[r²SCAN-D4//ωB97X-D3(BJ)] the reactant complex of the gas-phase ligand exchange ZrF4 + AlH(CH3)2 → ZrHF3 + Al(CH3)2F, singlet (remark: not checked against measurements): enthalpy at 298 K relative to the separated reactants = -89.6 kJ/mol
[r²SCAN with a full core hole] amorphous oxide with a metal composition of In:Ga:Zn = 1:3:2, O atom (neighbours Ga at 1.90 Å (which has 3 O), Ga at 1.91 Å (4 O), Zn at 2.17 Å (5 O), In at 2.19 Å (5 O); 2.96 Å from the defect) at an O vacancy (charge 0; the missing O was bonded to 1 In and 2 Ga; nearest metals Ga at 1.5 Å, Ga at 1.6 Å, In at 2.7 Å, Zn at 3.3 Å and In at 3.5 Å), broadening = 1 eV, energy calibrated to expt. ZnO peak (remark: not checked against measurements; a learned potential made the glass): peak cross-section of the O K-edge absorption (1st of 3 peaks) = 0.99 Mb, peak cross-section of the O K-edge absorption (2nd of 3 peaks) = 1.18 Mb, peak cross-section of the O K-edge absorption (3rd of 3 peaks) = 0.36 Mb
[DD-PBE0 on HSE06 geometries] diamond cubic silicon (#227), Tc at a substitutional site, charge +1, spin 1, about Td symmetry, nucleus: Tc with 4 Si at 2.41 to 2.42 Å, part of the defect and with the most spin (remark: not checked against measurements; not fully relaxed): quadrupole coupling eQVzz/h of ⁹⁹Tc = 0.00 MHz
[DFT (PBEsol)] hydroxylated α-cristobalite SiO₂(101) (single silanols, 4.9 OH/nm²), band of the bend of OH bonded to Hf and Si (one mode per cell) at the reacting site before the step O-HfCl3* + N2H4 → O-HfCl2(NHNH2)* + HCl (earlier: HfCl4 binds at O-H and loses Cl as HCl), 1.6 nm² surface cell (remark: not checked against measurements): infrared intensity (per cell, field normal to the surface) = 110 km/mol
[RPBE on r²SCAN+rVV10 geometries] Sb single atom on free-standing 1H-phase MoS₂ monolayer with one Re dopant occupying one Mo site (remark: the same calculation in r2SCAN+rVV10 missed its lab check; may not be converged; a lower state that displaces an atom of the sheet isn't counted): binding energy (at its deepest site, against the free atom, positive if bound) = 0.37 eV, energy relative to an adatom on the pristine sheet (at its deepest site) = -0.57 eV
[HSE06 on r²SCAN+rVV10 geometries] polar orthorhombic ZrO₂ (space group Pca2_1) with 3.12% of the cations replaced by Ga and 3.12% by Nb, stress-free, single Zr₃₀GaNbO₆₄ special quasirandom structure, lowest-barrier path found without constraints for polarization reversal in 32 formula units (remark: not checked against measurements): switching barrier = 20.1 meV per formula unit
[DD-PBE0 on HSE06 geometries] monoclinic zirconium dioxide (#14), zirconium–oxygen divacancy, charge -3, spin 1/2, on the O site with 3 Zr at a mean 2.09 Å, about C1 symmetry, nucleus: O with 2 Zr at 1.94 to 1.95 Å, 3.66 Å from the atom with the most spin: isotropic ¹⁷O hyperfine coupling a = -4.98 MHz, axial ¹⁷O hyperfine coupling b (A∥ = a + 2b) = -1.04 MHz, quadrupole coupling eQVzz/h of ¹⁷O = 1.40 MHz, net spin on the atom (in its Voronoi cell) = 0.022 electrons
[PBE0-D3(BJ)//ωB97X-D3(BJ)] dissociation of gaseous C₂H₂ into two CH fragments, parent molecule: acetylene (remark: not checked against measurements): bond dissociation energy at 0 K = 9.95 eV